Calculated properties

| Compound | Symmetry | Case | Theory | Result |
|---|---|---|---|---|
| Cu₃BiSe₄ | P4̄3m | at the lattice parameters of Cu₃BiS₄ | r2SCAN-L | average DOS within approximately ±0.2 eV of the Fermi level 0.436 states/eV per atom |
| Hf3Sc2In3 | Immm | - | DFT (PBEsol) | average DOS within approximately ±0.2 eV of the Fermi level 0.753 states/eV per atom; arithmetic mean of the Voigt and Reuss shear moduli 48.47 GPa; Young's modulus (Voigt–Reuss–Hill average) 124.4 GPa; Poisson's ratio (Voigt–Reuss–Hill average) 0.283; longitudinal acoustic velocity (polycrystalline average) 4.122 km s⁻¹; transverse acoustic velocity v_T in polycrystalline form 2.266 km s⁻¹ |
| Sr₂RhCdN | P4/mmm | - | WC | average DOS within approximately ±0.2 eV of the Fermi level 0.415 states/eV per atom |
| SbP₅ | Cm | (001) in-plane biaxial strain of -4.5% | HSE06+D3(BJ) | average DOS within approximately ±0.2 eV of the Fermi level 0.104 states/eV per atom |
| SrCaIrPtSn₄ | Amm2 | (001) in-plane biaxial strain of -1% | hybrid DFT (HSE06) | average DOS within approximately ±0.2 eV of the Fermi level 0.297 states/eV per atom; strain energy 2.889 meV per atom; mean in-plane stress σ_∥ (positive = tensile) -2.045 GPa |
| YSc₂InN | P4/mmm | (100) in-plane biaxial strain of -1.5% | DFT (r2SCAN) | average DOS within approximately ±0.2 eV of the Fermi level 0.459 states/eV per atom; strain energy 6.632 meV per atom; mean in-plane stress σ_∥ (positive = tensile) -3.638 GPa |
| Ba2PdAg3Ga4 | P-4m2 | - | WC | average DOS within approximately ±0.2 eV of the Fermi level 0.584 states/eV per atom |
| CaPt₂Al | P4/mmm | - | DFT (r2SCAN) | average DOS within approximately ±0.2 eV of the Fermi level 0.377 states/eV per atom; arithmetic mean of the Voigt and Reuss shear moduli 49.29 GPa; Young's modulus (Voigt–Reuss–Hill average) 130.8 GPa; single-crystal elastic constant C11 155.6 GPa; single-crystal elastic constant C12 96.97 GPa; single-crystal elastic constant C13 106.6 GPa |
| Mg2Y3 | P4/mmm | at 6 GPa | DFT (PBEsol) | average DOS within approximately ±0.2 eV of the Fermi level 1.135 states/eV per atom |
| Cr₈Al | I4/mmm | - | DFT (PBEsol) | average DOS within approximately ±0.2 eV of the Fermi level 0.728 states/eV per atom |
| BaBi₂ | P2₁/m | - | DFT (PBEsol) | average DOS within approximately ±0.2 eV of the Fermi level 0.264 states/eV per atom; arithmetic mean of the Voigt and Reuss shear moduli 18.30 GPa; Young's modulus (Voigt–Reuss–Hill average) 45.76 GPa; Poisson's ratio (Voigt–Reuss–Hill average) 0.250; longitudinal acoustic velocity (polycrystalline average) 2.533 km s⁻¹; transverse acoustic velocity v_T in polycrystalline form 1.462 km s⁻¹ |
| Ni₆RhCo | P4/mmm | - | WC | average DOS within approximately ±0.2 eV of the Fermi level 1.460 states/eV per atom; electron spin polarization in an energy window around E_F -69.38 %; largest on-site spin moment 1.862 μ_B |
| BaNiPdP₄ | I4̄m2 | uniaxial strain ε = -0.5% along [100] | rev-vdW-DF2 | average DOS within approximately ±0.2 eV of the Fermi level 0.372 states/eV per atom |
| Ge3TeSSe4 | P3m1 | on the lattice of Pt3TeSSe4 | r2SCAN+D3(BJ) | average DOS within approximately ±0.2 eV of the Fermi level 0.335 states/eV per atom |
| LaCoPtSi2 | P4/nmm | spins alternating (100) planes | DFT (r2SCAN) | average DOS within approximately ±0.2 eV of the Fermi level 0.514 states/eV per atom; largest on-site spin moment 1.042 μ_B; energy difference ΔE relative to the calculation started from ferromagnetic (FM) order 56.38 meV per Co atom |
| MgLaNi2In2 | P-3m1 | - | DFT (PBEsol) | average DOS within approximately ±0.2 eV of the Fermi level 0.745 states/eV per atom |